First-principles data

a Si dangling bond (backed by three C) with added Br near the interface of nitrided SiO2 on the polar faces of 4H-SiC, 0.7 Å into the 4H-SiC from interface 1, the Si face, (0001), of 4H-SiC against nitrided SiO2 by HISS (remark: one site in one model; the site was built around H, so may be tight; a lower structure may be missing; its depth differs with its charge; not checked against measurements) → Br binding energy at fixed charge state q = 0 (free-atom reference, positive = bound) 3.31 eV, binding energy relative to an isolated Br atom (positive if bound) with the Fermi level at the 4H-SiC valence band maximum 1.50 eV, binding energy with respect to free atomic bromine for a mid-gap Fermi level in 4H-SiC (positive means favourable) 3.31 eV, energy released on binding a free Br atom with the Fermi level at the bottom of the 4H-SiC conduction band 2.95 eV